Calculated properties

DFT (PBEsol) predicts that the Nb-Ru compound Nb2Ru3 (I4/mmm) has a density of electronic states g(E) within roughly 0.4 eV on either side of the Fermi level of 0.759 states/eV per atom.

DFT (r2SCAN) predicts that the Ru-Pt-Ni-Al compound RuPtNi2Al4 (P4/mmm) has a density of electronic states g(E) within roughly 0.4 eV on either side of the Fermi level of 0.366 states/eV per atom.

r2SCAN+D3(BJ)+SOC gives InAl5N3P3 (P3m1) a density of electronic states g(E) within roughly 0.4 eV on either side of the Fermi level of 0.077 states/eV per atom.

DFT (r2SCAN) predicts that W substituting for Mo (next to 6 Al and 8 Mo) in Mo4Al3 (I4/mmm) (1 in 20) has a density of electronic states g(E) within roughly 0.4 eV on either side of the Fermi level of 0.491 states/eV per atom.

rMS-RPBEl predicts that a neutral Y vacancy (next to 3 S and 3 Se) in Y8PtSe3S4 (R-3m) (64-atom cell) has a density of electronic states g(E) within roughly 0.4 eV on either side of the Fermi level of 0.424 states/eV per atom.

r2SCAN+rVV10 gives platinum-site manganese in Pt-Au-Cu compound PtAuCu6 (P4/mmm) (1 in 4) a density of electronic states g(E) within roughly 0.4 eV on either side of the Fermi level of 0.285 states/eV per atom, a degree of spin polarisation around EF of -14.94 %, a total spin magnetic moment of the cell of 4.355 μB and a largest atomic spin magnetic moment of 4.059 μB.

r2SCAN-L predicts that a neutral aluminum-on-antimony antisite defect (next to 1 Al and 3 In) in InAl5P4Sb2 (P3m1) (48-atom cell) (remark: doubtful: the average over energy may be far from the value at the Fermi level itself, and can even change the other way) has a density of electronic states g(E) within roughly 0.4 eV on either side of the Fermi level of 0.061 states/eV per atom.

DFT (LDA) predicts that Sn substituting for Sb (4-fold site) in Ru9Zn7Sb8 (Fm-3m) (1 in 8) has a density of electronic states g(E) within roughly 0.4 eV on either side of the Fermi level of 0.732 states/eV per atom.

SG4 predicts that Ni2CuAgInSn (Amm2) has a density of electronic states g(E) within roughly 0.4 eV on either side of the Fermi level of 0.485 states/eV per atom.

DFT (r2SCAN) gives the calcium titanium antimonide CaTiSb2 (R3m) a density of electronic states g(E) within roughly 0.4 eV on either side of the Fermi level of 0.451 states/eV per atom.

DFT (PBEsol) predicts that a neutral cobalt vacancy defect (next to 6 Co and 6 Cu) in Co-Ni-Cu compound Co4NiCu3 (R-3m) (32-atom cell) has a density of electronic states g(E) within roughly 0.4 eV on either side of the Fermi level of 1.104 states/eV per atom, a degree of spin polarisation around EF of -65.62 %, a total spin magnetic moment of the cell of 25.59 μB and a largest atomic spin magnetic moment of 1.669 μB.

r2SCAN+SOC predicts that the Sc-Ga-Bi compound Sc10Ga3Bi3 (P-62m) has a density of electronic states g(E) within roughly 0.4 eV on either side of the Fermi level of 0.694 states/eV per atom.